RPA@r2SCAN run on ScGa₄N₅ (I4/m, no. 87) finished: heat of formation = -0.5 eV/atom
RPA@r2SCAN run on Al₂CO (I4̄2d, no. 122) finished: heat of formation = -1.5 eV/atom
RPA@r2SCAN run on TiWSSe₃ (P3m1, no. 156) finished: heat of formation = -0.9 eV/atom
DFT (r2SCAN) run on Ca₂Li₂SeTeF₂ (P4mm, no. 99) finished: heat of formation = -2.6 eV/atom
PET-OMat-S (machine-learned potential) run on V3C (Cmcm) finished: heat of formation = -0.3 eV/atom
PET-OMat-S+D3(BJ) (machine-learned potential) run on Sc6InGaN8 (R3m) finished: heat of formation = -1.6 eV/atom
DFT (r2SCAN) run on TiTaAuC (R3m, no. 160) finished: heat of formation = -0.6 eV/atom
DFT (PBEsol) run on Pd₂NiIn₄ (R3̄m, no. 166) finished: heat of formation = -0.2 eV/atom